Simulation summary

| compound | system | method | remark | result |
|---|---|---|---|---|
| bare W(110) | ordered monolayer of the amine C18H39N (R-NH2 → RNH2*, R = octadecyl), 4.04 molecules per nm², 2 per cell | r2SCAN+rVV10 on rev-vdW-DF2 geometries | not checked against measurements | energy change per molecule on reaction of the gas with the uncoated surface (negative if energy is released) -2.74 eV; bare-substrate work function 5.02 eV |
| adsorbate-free Ru(0001) surface | ordered monolayer of the sulfonic acid C12H26O3S (R-SO3H → RSO3* + ½ H2, R = dodecyl), packing density 3.17 molecules/nm², 1 per supercell | r2SCAN+rVV10 on rev-vdW-DF2 geometries | not checked against measurements | energy change per molecule on reaction of the gas with the uncoated surface (negative if energy is released) -2.95 eV; bare-substrate work function 5.17 eV |
| adsorbate-free Cu(111) surface | ordered monolayer of the thiol C18H38S (R-SH → RS* + ½ H2, R = octadecyl), packing density 3.64 molecules/nm², 1 per supercell | BEEF-vdW on rev-vdW-DF2 geometries | not checked against measurements; without the metal adatoms that real thiolates bind | energy change per molecule on reaction of the gas with the uncoated surface (negative if energy is released) -1.71 eV |
| adsorbate-free Mo(110) surface | ordered monolayer of the thiol C2H6S (R-SH → RS* + ½ H2, R = ethyl), packing density 3.58 molecules/nm², 1 per supercell | optB88-vdW on rev-vdW-DF2 geometries | not checked against measurements | energy change per molecule on reaction of the gas with the uncoated surface (negative if energy is released) -2.62 eV |